Compound & Space group & Case & Theory & Remark & Result \\
\hline
CdBaOSe & No. 186 & (0001) in-plane biaxial strain of -0.75% & rMS-RPBEl & - & calculated smallest direct gap 1.904 eV \\
BaSr3AsSe2I & Pm & - & HSE06 & - & average volume per atom 35 Å³ per atom \\
RhRu₇ & No. 35 & - & r²SCAN & - & calculated band gap 0.0 eV \\
Ir₃Nb & No. 221 & pressure: 2 GPa & HSE12 & - & density of states within about 0.2 eV of the Fermi energy 0.207 states/eV per atom; avg. Fermi velocity v_F 8.932 10⁵ m/s \\
Cu₂VYTe₄ & No. 10 & - & PBEsol & - & v_L (polycrystal) 3.423 km s⁻¹; v_t (polycrystal) 1.691 km s⁻¹; Θ_D (elastic) 192.2 K \\
SnHf₂S₃Te₃ & No. 156 & - & r2SCAN+rVV10 & - & average volume per atom 27 Å³ per atom \\
Hf₃Ge₃N₈ & No. 166 & (112̄0) in-plane biaxial strain of -3% & PBEsol & - & static dielectric constant 25 \\
MnSr₂O₃ & No. 71 & - & PET-OMat-S (machine-learned potential) & - & average volume per atom 15 Å³ per atom \\
Al₃InN₃As & No. 160 & (0001) in-plane biaxial strain of +1.5% & r²SCAN & - & lattice strain perpendicular to the (0001) planes -0.895 % \\
beta-SeO2 & Pmc21 & +1.6% biaxial strain in the (001) plane, other dimensions held & rVV10 & - & min. optical phonon freq. at Γ (imag. as negative) 20.04 cm-1 \\
CuAgInPd & No. 99 & in the PdAuAgCu lattice & PBEsol & - & ρλ along the c-axis 10.14 10⁻¹⁶ Ω m² \\
In4GaPAs4 & R3m & +1.5% biaxial strain in the (0001) plane & PBEsol & - & average volume per atom 27 Å³ per atom \\
AgY₂C & No. 166 & - & WC & doubtful: it includes the strain energy of another functional's geometry & ΔE_f -0.3 eV/atom \\
ZnHfSc₂ & No. 123 & - & RPA@r2SCAN & - & ΔE_f -0.2 eV/atom \\
NbSi & No. 225 & - & OFR2 & - & density of states within about 0.2 eV of the Fermi energy 0.688 states/eV per atom; avg. Fermi velocity v_F 5.394 10⁵ m/s \\
In₃Ir₂ & No. 164 & - & r²SCAN & without LO-TO splitting & top zone-centre optical mode 195 cm-1 \\